At the PBEsol ΔSCF on HSE06 geometries level, a Si atom (bonded to 3 Si at 2.34 to 2.39 Å; 0.0 Å from the defect's centre; 0.8 Å into the Si from the interface) at a Si dangling bond (backed by three Si, a centre of the Pb family) (charge -1; 0.8 Å into the Si from the interface) in a stack of SiO2/Si(001) (remark: atoms' shifts narrowly missed their lab check; one small model of the interface; the frozen core made Si's shifts 12% too large in test molecules) shows a Si 2p core-level shift (CLS) referenced to the same atom in the defect-free cell of -1.40 eV, an initial-state component of the Si 2p CLS vs. the same atom in the defect-free cell of -1.12 eV and a contribution of final-state screening to the silicon 2p XPS shift compared with the same atom without the defect of -0.28 eV.
At the HSE06 ΔSCF level, a Si atom (bonded to 3 O at 1.61 to 1.66 Å and 1 Si at 2.48 Å; 1.3 Å from the defect's centre; 4.0 Å into the amorphous SiO2 from the interface at the C face (000-1) of 4H-SiC) at an O vacancy (charge 0; 4.3 Å into the amorphous SiO2 from the interface at the C face (000-1) of 4H-SiC) in a stack of nitrided SiO2 on the (0001) and (000-1) faces of 4H-SiC (remark: atoms' shifts narrowly missed their lab check; one small model of the interface; the frozen core made Si's shifts 12% too large in test molecules; includes this model's interface dipole) shows a Si 2p BE shift (reference: mean peak position inside defect-free 4H-SiC) of 1.97 eV.
At the PBEsol ΔSCF on HSE06 geometries level, a Si atom (bonded to 1 H at 1.47 Å, 2 O at 1.65 to 1.67 Å and 1 N at 1.78 Å; bonded to the added H; 2.5 Å into the amorphous Si4O5N2 from the interface) at an O vacancy with added H (charge -1; 2.1 Å into the amorphous Si4O5N2 from the interface) in a stack of Si4O5N2/Si(001) (remark: atoms' shifts narrowly missed their lab check; one small model of the interface; the frozen core made Si's shifts 12% too large in test molecules; includes this model's interface dipole) shows a binding-energy shift of the Si 2p photoemission line from its mean position in the defect-free Si interior of 2.80 eV, a Si 2p initial-state shift with respect to the average binding energy in the interior of the silicon without the defect of 1.22 eV and a Si 2p final-state shift, referenced to the mean peak position in the interior of the pristine Si of 1.58 eV.